Simulation summary

Within HSE06, orthorhombic Cd2FeHgTe4 (Pmm2, orthorhombic) (+2.25% uniaxial strain along [010]) is found to have a lattice constant a of 4.600 Å, a lattice constant b of 9.381 Å, a lattice constant c of 6.326 Å, a density of 6.033 g/cm³, a mean distance to the nearest neighbour of 2.775 Å and a shortest distance from Hg to its first shell of neighbours of 2.838 Å.

orthorhombic MnCo2Ni5 (Cmmm, orthorhombic) was studied in MACE-MPA-0 (machine-learned potential), where its bulk modulus equals 189 GPa.

Within PBEsol, monoclinic InCu3Se2 (C2/m, monoclinic) is found to have a volume of 18.4 Å³/atom.

Within LDA, cubic BaZrO3 (Pm-3m, cubic) (-3% biaxial strain in the (110) plane, other dimensions held) is found to have a mean electronic relative permittivity of 4.932 and a long-wavelength refractive index (mean over directions) of 2.221. Measurements on unstrained BaZrO3 (Pm-3m) find an electronic permittivity of 4.

Within r2SCAN, AgSnSb (P3m1) (+1% biaxial strain in the (0001) plane) is found to have a volume of 25.7 Å³/atom.

Within MS0, ZrWCrC (P-6m2) is found to have a density of states within about 0.2 eV of the Fermi level of 0.981 states/eV per atom.

monoclinic Ba2Ir2Al7Sn (P2/m, monoclinic) was studied in MACE-MPA-0 (machine-learned potential), where its shear modulus (Hill average) equals 25.90 GPa, its Young's modulus (Hill average) equals 68.25 GPa, its Poisson's ratio (Hill average) equals 0.318, its longitudinal speed of sound in a polycrystal equals 4.030 km/s, its transverse speed of sound in a polycrystal equals 2.083 km/s and its elastic Debye temperature equals 246.2 K.

trigonal Li2SiF6 (P321, trigonal) (on the lattice of Li2GeF6) was studied in GW (G0W0@r2SCAN), where its computed smallest direct gap equals 13.05 eV.

Within r2SCAN, tetragonal BaMn2PSb (I4mm, tetragonal) is found to have a magnetic moment of 0.88 μB/atom.

triclinic C6H4F4Br2P2 (P-1, triclinic) was studied in HSE06+D3, where its lattice constant a equals 6.038 Å, its lattice constant b equals 6.583 Å, its lattice constant c equals 8.722 Å, its density equals 2.117 g/cm³, its mean distance to the nearest neighbour equals 1.336 Å and its shortest distance from C to its first shell of neighbours equals 1.087 Å.

orthorhombic TaMoN2 (Pmma, orthorhombic) was studied in HSE06, where its formation energy equals -0.68 eV/atom.

triclinic C10H12N2O8Te2 (P-1, triclinic) was studied in r2SCAN+D3(BJ), where its formation energy equals -0.29 eV/atom.